Calculated properties

[r2SCAN+rVV10] Mo(110), with half a layer of O in threefold hollows (2×1), Ru atom (in O4Ru; bonded to 4 O, and to 2 Mo of the surface) of reacted RuO4 (split into O3Ru (on Mo) and O (on Mo)), coverage 0.89 per nm² (remark: other products may be lower): length of the shortest ruthenium–oxygen bond = 1.65 Å, longest Ru–O bond = 2.31 Å, closest Ru–Mo contact distance to the surface = 2.66 Å, d_max(Ru–Mo) to the surface = 2.73 Å, height relative to the topmost heavy atom of the surface before adsorption = 1.1 Å
[HSE06 on r2SCAN geometries] am-InGaZnO4, Zn atom (neighbours O at 1.91, 1.97, 2.02 and 2.15 Å; nearest metal Ga at 2.80 Å; 4.22 Å from the defect) at an O vacancy holding one H (charge 0; as H on metal; the missing O was bonded to 2 Ga and 1 Zn; nearest metals Ga at 1.9 Å, Zn at 2.5 Å, Ga at 2.9 Å, Ga at 3.0 Å and In at 3.6 Å) (remark: not checked against measurements; a learned potential made the glass; the isotropic part lacks core polarization; this form is never the stable one in HSE06): ⁶⁷Zn Fermi contact coupling constant = 24.2 MHz, principal ⁶⁷Zn HFCC (smallest in magnitude) = 16.8 MHz, ⁶⁷Zn hyperfine tensor eigenvalue of second-largest magnitude = 22.8 MHz, largest-magnitude principal component of the zinc-67 hyperfine interaction = 32.8 MHz
[HSE06 ΔSCF on r2SCAN geometries] wurtzite zinc oxide (P63mc), (Vac(O)–N(O)) defect complex, charge +1, atom: N with 4 Zn at 1.86 to 1.93 Å, part of the defect (remark: such values missed their lab check): N 1s core-level shift with respect to N_O in the -1 charge state = 1.13 eV
[PBE0-D3(BJ)//ωB97X-D3(BJ)] the gas-phase dissociative electron attachment e⁻ + RuH(CO)3 → Ru(CO)3⁻ + H (remark: not checked against measurements): thermochemical threshold Eth(0 K) = 0.77 eV
[ωB97X-D3(BJ)] gaseous mmp, name: 1-methoxy-2-methyl-2-propoxyl radical: shortest C–H bond distance = 1.099 Å, largest carbon–hydrogen bond length = 1.107 Å, shortest C–O bond distance = 1.380 Å, largest carbon–oxygen bond length = 1.413 Å, minimum C-C bond length = 1.530 Å, max. bond length d(C-C) = 1.563 Å
[r2SCAN with semicore states] amorphous In-Ga-Zn oxide (In:Ga:Zn = 2:1:3), In atom (bonded to 6 O at 2.09 to 2.36 Å), defect-free, quenched sample 1 (remark: such values missed their lab check, which had only other elements; a learned potential made the glass; the sign means little, as η is near 1): ¹¹⁵In quadrupolar coupling constant C_Q = -185 MHz
[transition-state theory on r2SCAN+rVV10 with PBEsol's prefactor] single Ru adatom on one layer of pseudomorphic Ti on Ta(110) (remark: not checked against measurements; the added element's arrangement is assumed): hopping rate per path in the easiest direction at 25 °C = 2500 s⁻¹, hopping rate per path in the easiest direction at 100 °C = 140000 s⁻¹, hopping rate per path in the easiest direction at 250 °C = 1.5e+07 s⁻¹, hopping rate per path in the easiest direction at 400 °C = 1.9e+08 s⁻¹
[LC-ωPBE-D3(BJ)/SMD//B3LYP-D4] cleavage of the Ge–O bond by H2O2 (O–O bond retained) in water for the Ge(OH)2F-OGe(OH)3 cluster model of GeO2, 1 M etchant, 3 more waters treated explicitly, associative channel (remark: this method missed its lab check): Gibbs free energy of the product complex relative to the separated reactants at 25 °C = 33.0 kJ/mol
[HISS] monoclinic hafnium oxide, Re(Hf), net magnetization 2 μB (q = +1), 3 μB (q = 0) (remark: a lower electronic state was found; such values missed their lab check): spectral width of the emission at T = 0 K (e⁻ capture, initial q = +1) = 0.60 eV
[LAK] Os4Al13 (C2/m), relaxed using the r2SCAN functional, b the shortest axis and a the longest: average Fermi velocity = 5.03 ×10⁵ m/s
[r2SCAN+rVV10 with HSE06 band edges] trigonal tellurium (P3121), Si(i), at the chemical-potential limit giving the lowest formation energy, Δμ(Si) = -0.24 eV (elemental reference) (remark: an unsure finite-size correction; a lower state may be missing; not checked against measurements): charge-state +2 formation energy (EF at the VB maximum) = 1.63 eV, charge-state +1 formation energy (EF at the VB maximum) = 1.87 eV, charge-state 0 formation energy (EF at the VB maximum) = 2.15 eV, charge-state -2 formation energy (EF at the VB maximum) = 3.38 eV, formation energy ΔEf with the Fermi level at the center of the bandgap = 2.15 eV
[DFT (PBEsol)] Co solute atom at the [1-10]-axis Σ11 symmetric tilt CSL boundary on the (113) plane of fcc Ir, solute coverage of one atom per 0.86 nm² (remark: the same calculation in r2SCAN missed its lab check): solute binding energy at the most stable site relative to a substitutional site in bulk Ir, negative if bound = -0.11 eV
[a mean-field microkinetic model on r2SCAN+rVV10//rev-vdW-DF2 (worse than guessing on published processes)] thermal ALD of Rh on Rh(111) from RhH(PF3)4, then O2, then NH3, doses: 10 Pa for 2 s then 100 Pa for 10 s then 100 Pa for 10 s, with 5 s purges (remark: this model missed its lab check; the slab's lower magnetic state isn't used; no growth of Rh, with solid Rh2P favoured; that may be false, as this functional puts deposition too far uphill; the precursor alone deposits more if its residues can form a compound; a gap in growth may be false, as a full layer can jam in the model): net Rh loading per cycle at T = 200 °C = 0.00 atoms/nm²
[DFT (r2SCAN)] In-Ga-O in the amorphous phase (In:Ga at. ratio 3:1), O atom (bonded to 3 In; 2.76 Å from the defect) at an O vacancy holding one H (charge +1; as H on metal; the missing O was bonded to 3 In; nearest metals In at 2.0 Å, In at 2.1 Å, In at 2.2 Å, In at 3.7 Å and In at 3.7 Å) (remark: such values missed their lab check; a learned potential made the glass): ¹⁷O quadrupolar coupling constant C_Q = 6.18 MHz, ηQ = 0.07
[PBE0-D3(BJ)//ωB97X-D3(BJ)] gaseous InFCl2, name: dichlorofluoroindium (remark: not checked against measurements): vertical ionisation energy (VIE) = 11.76 eV, first adiabatic ionization energy = 11.16 eV, vertical electron affinity EA_v = 1.27 eV, EA_ad = 2.45 eV, anion vertical detachment energy = 3.48 eV
[DFT (r2SCAN)] strontium (Im-3m), r2SCAN-relaxed structure: resistivity–mean free path product, constant-λ approximation = 25.8 ×10⁻¹⁶ Ω m²